DFT results

formula, symmetry, case, functional, remark, result
cobalt monosilicide (CoSi), "P2₁3, cubic", "freestanding nanowire (growth direction [100], diameter 0.78 nm), 20-atom Co₁₀Si₁₀ repeat unit, axial transport at 300 K", DFT-r2SCAN, "not checked against measurements; magnetic here, unlike the bulk, perhaps spuriously; functionals differ widely on its moments", ballistic conductance for a Fermi level shift of -0.2 eV 2.54 G₀; ballistic conductance for a Fermi level shift of -0.1 eV 2.30 G₀; ballistic conductance for a Fermi level shift of +0.1 eV 1.46 G₀; ballistic conductance for a Fermi level shift of +0.2 eV 1.59 G₀
tantalum nitride (TaN), "P6̄m2, hexagonal", "freestanding nanowire (growth direction [21̄1̄0], diameter 0.75 nm), 12-atom Ta₆N₆ repeat unit, axial transport at 300 K", RPBE on rescaled r2SCAN geometries, not checked against measurements; functionals differ widely on its moments, ballistic conductance for a Fermi level shift of -0.2 eV 3.77 G₀; ballistic conductance for a Fermi level shift of -0.1 eV 3.80 G₀; ballistic conductance for a Fermi level shift of +0.1 eV 3.93 G₀; ballistic conductance for a Fermi level shift of +0.2 eV 4.02 G₀
ruthenium monosilicide (RuSi), "Pm3̄m, cubic", "freestanding nanowire (growth direction [100], diameter 0.47 nm), 4-atom Ru₂Si₂ repeat unit, axial transport at 300 K", PBEsol on rescaled r2SCAN geometries, not checked against measurements, ballistic conductance for a Fermi level shift of -0.2 eV 3.55 G₀; ballistic conductance for a Fermi level shift of -0.1 eV 3.23 G₀; ballistic conductance for a Fermi level shift of +0.1 eV 3.08 G₀; ballistic conductance for a Fermi level shift of +0.2 eV 3.76 G₀
tantalum (Ta), "Im3̄m, cubic", "freestanding nanowire (growth direction [111], diameter 1.24 nm), temperature 300 K, axial current flow, 19 atoms in the 1D unit cell", PBEsol on rescaled r2SCAN geometries, not checked against measurements; functionals differ widely on its moments, ballistic Landauer conductance 13.6 G₀; area-specific ballistic conductance G_bal/A 0.894 ×10¹⁵ S/m²; ballistic conductance per unit area normalised by its bulk value 0.497; σ/σ_bulk in the constant relaxation time approximation with τ = τ_bulk 0.268
IrAl, Pm-3m, "free-standing 0.83 nm diameter [100] nanowire, 12 atoms per repeat, as Al6Ir6, 300 K, current along the wire", RPBE on rescaled r2SCAN geometries, not checked against measurements, ballistic Landauer conductance 6.93 G₀; area-specific ballistic conductance G_bal/A 0.974 ×10¹⁵ S/m²; ballistic conductance per unit area normalised by its bulk value 2.82; σ/σ_bulk in the constant relaxation time approximation with τ = τ_bulk 2.38
TiSi2, Fddd, "free-standing 0.44 nm diameter [010] nanowire, with a the shortest axis and c the longest, 9 atoms per repeat, as Ti3Si6, 300 K, current along the wire", DFT-r2SCAN, "not checked against measurements; partly reconstructed from the ideal cut; magnetic here, unlike the bulk, perhaps spuriously; gapped, so only thermal carriers conduct and the value is very unsure", ballistic Landauer conductance 0.000 G₀; area-specific ballistic conductance G_bal/A 0.000 ×10¹⁵ S/m²; ballistic conductance per unit area normalised by its bulk value 0.000; σ/σ_bulk in the constant relaxation time approximation with τ = τ_bulk 0.000
molybdenum (Mo), "Im3̄m, cubic", "freestanding nanowire (growth direction [100], diameter 0.75 nm), temperature 300 K, axial current flow, 9 atoms in the 1D unit cell", PBEsol + non-self-consistent spin-orbit coupling on rescaled r2SCAN geometries, not checked against measurements; functionals differ widely on its moments, ballistic conductance for a Fermi level shift of -0.2 eV 11.2 G₀; ballistic conductance for a Fermi level shift of -0.1 eV 12.8 G₀; ballistic conductance for a Fermi level shift of +0.1 eV 11.9 G₀; ballistic conductance for a Fermi level shift of +0.2 eV 9.43 G₀
aluminum (Al), "Fm3̄m, cubic", "freestanding nanowire (growth direction [100], diameter 1.27 nm), temperature 300 K, axial current flow, 32 atoms in the 1D unit cell", RPBE on rescaled r2SCAN geometries, not checked against measurements, ballistic conductance for a Fermi level shift of -0.2 eV 17.7 G₀; ballistic conductance for a Fermi level shift of -0.1 eV 20.0 G₀; ballistic conductance for a Fermi level shift of +0.1 eV 23.0 G₀; ballistic conductance for a Fermi level shift of +0.2 eV 17.9 G₀
vanadium disilicide (VSi₂), "P6₂22, hexagonal", "freestanding nanowire (growth direction [21̄1̄0], diameter 0.65 nm), 12-atom V₄Si₈ repeat unit, axial transport at 300 K", RPBE on rescaled r2SCAN geometries, not checked against measurements; partly reconstructed from the ideal cut; functionals differ widely on its moments, ballistic Landauer conductance 1.81 G₀; area-specific ballistic conductance G_bal/A 0.414 ×10¹⁵ S/m²; ballistic conductance per unit area normalised by its bulk value 0.994; σ/σ_bulk in the constant relaxation time approximation with τ = τ_bulk 1.39; fraction of the ballistic conductance carried by the more conductive spin channel 56 %
rhodium (Rh), "Fm3̄m, cubic", "freestanding nanowire (growth direction [100], diameter 0.64 nm), temperature 300 K, axial current flow, 9 atoms in the 1D unit cell", DFT-r2SCAN, "not checked against measurements; magnetic here, unlike the bulk, perhaps spuriously; functionals differ widely on its moments", ballistic Landauer conductance 6.73 G₀; area-specific ballistic conductance G_bal/A 1.60 ×10¹⁵ S/m²; ballistic conductance per unit area normalised by its bulk value 0.674; σ/σ_bulk in the constant relaxation time approximation with τ = τ_bulk 0.383; ratio of majority-spin to total ballistic conductance 49 %
copper dialuminide (CuAl₂), "I4/mcm, tetragonal", "freestanding nanowire (growth direction [110], diameter 0.8 nm), 30-atom Al₂₀Cu₁₀ repeat unit, axial transport at 300 K", RPBE on rescaled r2SCAN geometries, not checked against measurements, ballistic Landauer conductance 4.55 G₀; area-specific ballistic conductance G_bal/A 0.666 ×10¹⁵ S/m²; ballistic conductance per unit area normalised by its bulk value 0.755; σ/σ_bulk in the constant relaxation time approximation with τ = τ_bulk 0.285
niobium arsenide (NbAs), "I4₁md, tetragonal", "freestanding nanowire (growth direction [110], diameter 0.8 nm), 14-atom Nb₇As₇ repeat unit, axial transport at 300 K", RPBE on rescaled r2SCAN geometries, not checked against measurements; partly reconstructed from the ideal cut, ballistic Landauer conductance 2.34 G₀; area-specific ballistic conductance G_bal/A 0.354 ×10¹⁵ S/m²; ballistic conductance per unit area normalised by its bulk value 5.87; σ/σ_bulk in the constant relaxation time approximation with τ = τ_bulk 3.87
TiAl, P4/mmm, "free-standing 0.78 nm diameter [001] nanowire, indices of the four-atom cell, 12 atoms per repeat, as Al6Ti6, 300 K, current along the wire", RPBE on rescaled r2SCAN geometries, not checked against measurements; very sensitive to the Fermi level, ballistic Landauer conductance 1.92 G₀; area-specific ballistic conductance G_bal/A 0.307 ×10¹⁵ S/m²; ballistic conductance per unit area normalised by its bulk value 0.429; σ/σ_bulk in the constant relaxation time approximation with τ = τ_bulk 0.234; fraction of the ballistic conductance carried by the more conductive spin channel 50 %
Cu, Fm-3m, "free-standing 0.48 nm diameter [111] nanowire, 10 atoms per repeat, 300 K, current along the wire", PBEsol on rescaled r2SCAN geometries, not checked against measurements; partly reconstructed from the ideal cut, ballistic conductance for a Fermi level shift of -0.2 eV 2.94 G₀; ballistic conductance for a Fermi level shift of -0.1 eV 2.99 G₀; ballistic conductance for a Fermi level shift of +0.1 eV 3.00 G₀; ballistic conductance for a Fermi level shift of +0.2 eV 2.97 G₀
Os, P63/mmc, "free-standing 2.12 nm diameter [2-1-10] nanowire, 69 atoms per repeat, 300 K, current along the wire", PBEsol on rescaled r2SCAN geometries, not checked against measurements; the k-mesh may miscount a channel, ballistic Landauer conductance 54.8 G₀; area-specific ballistic conductance G_bal/A 1.21 ×10¹⁵ S/m²; ballistic conductance per unit area normalised by its bulk value 1.02; σ/σ_bulk in the constant relaxation time approximation with τ = τ_bulk 0.746
zirconium nitride (ZrN), "Fm3̄m, cubic", "freestanding nanowire (growth direction [111], diameter 0.62 nm), 20-atom Zr₁₀N₁₀ repeat unit, axial transport at 300 K", DFT-r2SCAN, "not checked against measurements; magnetic here, unlike the bulk, perhaps spuriously", ballistic conductance for a Fermi level shift of -0.2 eV 0.931 G₀; ballistic conductance for a Fermi level shift of -0.1 eV 0.554 G₀; ballistic conductance for a Fermi level shift of +0.1 eV 0.570 G₀; ballistic conductance for a Fermi level shift of +0.2 eV 1.40 G₀
Pt, Fm-3m, "free-standing 1.01 nm diameter [100] nanowire, 21 atoms per repeat, 300 K, current along the wire", PBEsol + non-self-consistent spin-orbit coupling, not checked against measurements, ballistic conductance for a Fermi level shift of -0.2 eV 7.35 G₀; ballistic conductance for a Fermi level shift of -0.1 eV 8.06 G₀; ballistic conductance for a Fermi level shift of +0.1 eV 9.04 G₀; ballistic conductance for a Fermi level shift of +0.2 eV 7.81 G₀
molybdenum phosphide (MoP), "P6̄m2, hexagonal", "freestanding nanowire (growth direction [101̄0], diameter 0.92 nm), 26-atom Mo₁₃P₁₃ repeat unit, axial transport at 300 K", PBEsol on rescaled r2SCAN geometries, not checked against measurements; functionals differ widely on its moments, ballistic Landauer conductance 3.26 G₀; area-specific ballistic conductance G_bal/A 0.383 ×10¹⁵ S/m²; ballistic conductance per unit area normalised by its bulk value 0.617; σ/σ_bulk in the constant relaxation time approximation with τ = τ_bulk 0.187
NbP, I41md, "free-standing 0.78 nm diameter [110] nanowire, 14 atoms per repeat, as Nb7P7, 300 K, current along the wire", RPBE on rescaled r2SCAN geometries, not checked against measurements, ballistic conductance for a Fermi level shift of -0.2 eV 5.09 G₀; ballistic conductance for a Fermi level shift of -0.1 eV 3.86 G₀; ballistic conductance for a Fermi level shift of +0.1 eV 3.79 G₀; ballistic conductance for a Fermi level shift of +0.2 eV 3.23 G₀
gold (Au), "Fm3̄m, cubic", "freestanding nanowire (growth direction [111], diameter 0.56 nm), temperature 300 K, axial current flow, 10 atoms in the 1D unit cell", PBEsol + non-self-consistent spin-orbit coupling on rescaled r2SCAN geometries, not checked against measurements; partly reconstructed from the ideal cut, ballistic Landauer conductance 3.00 G₀; area-specific ballistic conductance G_bal/A 0.966 ×10¹⁵ S/m²; ballistic conductance per unit area normalised by its bulk value 1.13; σ/σ_bulk in the constant relaxation time approximation with τ = τ_bulk 0.957
tungsten carbide (WC), "P6̄m2, hexagonal", "freestanding nanowire (growth direction [21̄1̄0], diameter 0.85 nm), 16-atom W₈C₈ repeat unit, axial transport at 300 K", PBEsol on rescaled r2SCAN geometries, "not checked against measurements; functionals differ widely on its moments; its moments gain little, and may vanish with more k-points", ballistic conductance for a Fermi level shift of -0.2 eV 4.73 G₀; ballistic conductance for a Fermi level shift of -0.1 eV 6.28 G₀; ballistic conductance for a Fermi level shift of +0.1 eV 5.70 G₀; ballistic conductance for a Fermi level shift of +0.2 eV 6.78 G₀
tantalum phosphide (TaP), "I4₁md, tetragonal", "freestanding nanowire (growth direction [110], diameter 0.92 nm), 20-atom Ta₁₀P₁₀ repeat unit, axial transport at 300 K", PBEsol on rescaled r2SCAN geometries, not checked against measurements, ballistic conductance for a Fermi level shift of -0.2 eV 4.67 G₀; ballistic conductance for a Fermi level shift of -0.1 eV 4.14 G₀; ballistic conductance for a Fermi level shift of +0.1 eV 3.81 G₀; ballistic conductance for a Fermi level shift of +0.2 eV 3.35 G₀
PtAl, "P2₁3, cubic", "freestanding nanowire (growth direction [110], diameter 0.46 nm), 8-atom Al₄Pt₄ repeat unit, axial transport at 300 K", PBEsol on rescaled r2SCAN geometries, "not checked against measurements; partly reconstructed from the ideal cut; gapped, so only thermal carriers conduct and the value is very unsure", ballistic Landauer conductance 0.0227 G₀; area-specific ballistic conductance G_bal/A 0.0105 ×10¹⁵ S/m²; ballistic conductance per unit area normalised by its bulk value 0.0518; σ/σ_bulk in the constant relaxation time approximation with τ = τ_bulk 0.0283
ruthenium aluminide (RuAl), "Pm3̄m, cubic", "freestanding nanowire (growth direction [110], diameter 0.49 nm), 6-atom Al₃Ru₃ repeat unit, axial transport at 300 K", PBEsol on rescaled r2SCAN geometries, "not checked against measurements; partly reconstructed from the ideal cut; functionals differ widely on its moments; its moments gain little, and may vanish with more k-points", ballistic conductance for a Fermi level shift of -0.2 eV 2.14 G₀; ballistic conductance for a Fermi level shift of -0.1 eV 1.23 G₀; ballistic conductance for a Fermi level shift of +0.1 eV 0.694 G₀; ballistic conductance for a Fermi level shift of +0.2 eV 1.37 G₀